crystal	space group	system	theory	computed smallest direct gap [eV]	observed
cadmium tin telluride (CdSn$_{4}$Te$_{5}$)	I4, tetragonal	(110) surface plane, d$_{slab}$ = 20.9 Å	HSE06	0.783	-
indium aluminum arsenide (InAl$_{2}$As$_{3}$)	Pmn2$_{1}$, orthorhombic	-	r2SCAN+rVV10	1.360	-
AsSSi	P$\bar{1}$, triclinic	2D form, thickness of 2 layers	r2SCAN+D3(BJ)	2.316	-
barium aluminum sulfide (BaAl$_{2}$S$_{4}$)	P4/nbm, tetragonal	(100) surface plane, d$_{slab}$ = 7.7 Å	PBEsol	3.567	bulk BaAl2S4 (cubic, Pa-3): band gap = 4.1 eV
Sc2InAlN4	P4/mmm	(110) surface, 6.7 Å film	HSE12	1.718	-
barium calcium cadmium arsenide (BaCaCdAs$_{2}$)	Cmc2$_{1}$, orthorhombic	(010) surface plane, d$_{slab}$ = 8.8 Å	r2SCAN+D3(BJ)-ATM	0.796	-
S$_{3}$SeW$_{2}$	P2$_{1}$/m, monoclinic	2D form, 1-layer slab	HSEsol	2.290	-
K3Na3Bi2	P3m1	-	r2SCAN	0.357	-
Cd$_{2}$S$_{3}$Se$_{2}$Zn$_{3}$	R3m, rhombohedral	-	HSE06	1.721	-
Be$_{2}$SeTe	I$\bar{4}$2d, tetragonal	-	HSE06	2.928	-
HfS$_{3}$SeZr	C2/m, monoclinic	2D form, 1-layer slab	WC	0.868	-
In2B2As3Sb	Cm	(010) surface, 3.7 Å film	r2SCAN	1.573	-